Computed values

At the r2SCAN+rVV10 level, a full inhibitor layer of (dimethylamino)trimethylsilane (bound by SiMe3(NMe2) + H* → SiC3H9* + C2H7N) on H-terminated Ge(100)-(2×1), one H per surface dimer atom (lateral cell area 1.28 nm², 3.1 molecules per square nanometre) (remark: the full layer is unfavourable at 200 °C and 100 Pa; this layer may not form) shows a maximum gap diameter in the layer after loss of its most weakly bound molecule of 4.1 Å, a fractional surface coverage by the molecules' van der Waals spheres of 0.92, a D$_{max}$ of the openings in the layer of 1.2 Å and a mean height of the topmost atoms of the molecules above the surface of 4.2 Å.

At the r2SCAN+rVV10 level, polar orthorhombic (Pca21) Hf0.5Zr0.5O2 with Y on 6.25% of the cation sites and compensating vacancies on 1.56% of the O sites ((111) film at 0% biaxial strain, one quasi-random Hf15Zr15Y2O63 cell) shows an effective coordination number of O of 3.4 and a mean bond distance of O to its bonded neighbours of 2.141 Å.

At the r2SCAN+rVV10//rev-vdW-DF2 level, the reaction SiH3I* → SiH3* + I* on Si-terminated CoSi2(111) (remark: not checked against measurements) shows a reaction energy for separately adsorbed reactants and products of -1.48 eV.

At the RPBE//r2SCAN+rVV10 level, the reaction SiH3(NSi2H6) → SiH2(NSi2H6)* + H* on bare TiN(100) surface (simulation cell cross-section 1.16 nm²) (remark: r2SCAN+rVV10 missed its lab check on barriers) shows a surface reaction barrier starting from the adsorbed state of 1.10 eV and a transition-state energy relative to the separated reactants of 1.29 eV.

At the rev-vdW-DF2 level, the surface reaction CHCC_ads → CH_ads + C2_ads over Cu(111) shows a C···C distance in the TS, breaking bond of 2.13 Å, a modulus of the imaginary harmonic frequency of the transition structure on a rigid slab of 348 cm^-1, a q$_{ads}$(TS), net Bader charge of -1.23 e and a ZPE correction to the forward barrier of -0.05 eV.

At the LAK on r2SCAN geometries level, an H atom (neighbours Zn at 1.60 Å (which has 3 O), Zn at 1.69 Å (4 O); nearest O at 2.27 and 2.57 Å) at an O vacancy holding one H (charge 0; as H on metal; the missing O was bonded to 2 In and 2 Zn; nearest metals In at 1.8 Å, In at 2.0 Å, In at 2.5 Å, Zn at 2.5 Å and Zn at 2.8 Å) in non-crystalline In–Ga–Zn oxide with [In]:[Ga]:[Zn] = 5:1:6 (remark: a learned potential made the glass; it may ionize in a larger cell; this form is never the stable one in HSE06) shows an atomic s spin population ρ$_{s}$ in the PAW sphere of 0.016 electrons.

According to PBEsol (partly with r2SCAN force constants) + T-matrix and Boltzmann transport, an As-for-Zn substitution in wurtzite ZnO (net charge +1 per defect, number density 1 x 10^20/cm^3, scattering by free charge carriers excluded) (remark: the same calculation in r2SCAN missed its lab check on dopants that give free carriers; rough, as an atom is too loosely held to be harmonic; rough, as it relaxed to another structure than r2SCAN's; that move may be an artifact of one k-point) has an average phonon-defect relaxation rate 1/τ at 1.5 THz, mass mismatch only of 0.024 ns⁻¹, an average phonon-defect relaxation rate 1/τ at 2 THz, mass mismatch only of 0.10 ns⁻¹, an average phonon-defect relaxation rate 1/τ at 3 THz, mass mismatch only of 1.3 ns⁻¹ and an average phonon-defect relaxation rate 1/τ at 4 THz, mass mismatch only of 1.4 ns⁻¹.

At the HSE06-D3(BJ) on r2SCAN+rVV10 geometries level, a 3-layer stack of WSi2N4 in AbBcBbA BcCaCcB AbBcBbA stacking (sites lettered from the bottom, anions in capitals) (remark: not checked against measurements) shows an electrostatic potential step Δφ across the slab (vacuum above minus below) of 0.0 mV and an out-of-plane 2D polarisation (positive upwards) of 0.000 pC/m.

According to scalar-relativistic r2SCAN, the Sc–Cr pair (neutral atoms, isolated) (for the lowest-energy unrestricted determinant found) has a ⟨S²⟩ at 1.8 Å of 4.08 and a ⟨S²⟩ at 2 Å of 4.60.

According to HSE06, a Cu-for-Si substitution in orthorhombic Si$_{2}$N$_{2}$O [Cmc2$_{1}$, #36] (charge -2, spin 1/2, about C1 symmetry, nucleus: N with 2 Si at 1.65 Å and 1 Cu at 1.96 Å, 1.96 Å from the atom with the most spin) has a p-orbital spin population in the atom's PAW sphere of 0.040 electrons.

According to ωB97X-D3(BJ), gaseous CuEt (name: ethylcopper) has a Cu–C interatomic distance (central atom to ligand) of 1.916 Å.

According to ωB97M-V//ωB97X-D3(BJ), the dissociative attachment process e + RhCl(CO)$_{3}$ → Cl + Rh(CO)$_{3}$⁻ in the gas phase (remark: not checked against measurements) has a thermochemical threshold at 0 K of 1.55 eV.

According to r2SCAN, H_i in amorphous InGaZnO$_{4}$ generated with a cooling rate of 270 K/ps (average for O sites with 1 In, 2 Ga and 1 Zn nearest neighbors) (remark: a learned potential made the glass; not checked against measurements) has an energy referenced to the average over O sites, charge +1 of 0.32 eV.

According to HSE06-D3(BJ)//r2SCAN+rVV10, an inhibitor layer of hexafluoroacetylacetone (enol) (bound by Hhfac + OH* → C5HO2F6* + H2O) on amorphous SiO$_{2}$ with 4.1×10¹⁴ OH/cm² (simulation cell cross-section 1.45 nm²) (remark: r2SCAN+rVV10 missed its lab check on layers' densities and losses; one patch of a glass that a learned potential made; the slab has a lower form; this layer may not form) has a stepwise reaction energy per added molecule for a coverage increase from 0 to 0.7 molecules/nm² of 0.01 eV, a stepwise reaction energy per added molecule for a coverage increase from 0.7 to 1.4 molecules/nm² of 0.45 eV and a stepwise reaction energy per added molecule for a coverage increase from 1.4 to 2.1 molecules/nm² of 0.30 eV.

According to PBEsol, Cu at the Σ3 symmetric tilt boundary with (112) boundary plane and [1$\bar{1}$0] tilt axis in fcc Al (1 solute atom per 0.78 nm²) (remark: only its sign in r2SCAN was checked against measurements) has a Rice-Wang change in work of separation per solute atom, solute at its most stable site on either fracture surface (negative if embrittling) of 0.22 eV.

According to rev-vdW-DF2//r2SCAN+rVV10, the reaction Al(OCH3)* + 2 F* → Al vacancy + AlF2(OCH3)(g) at a top Al atom (originally bonded to 4 F and 2 O) on amorphous AlOF (after surface restructuring, in a cell of 1.39 nm²) (remark: not checked against measurements; one site of one small amorphous model) has an energy required for desorption of the etch product of 5.07 eV.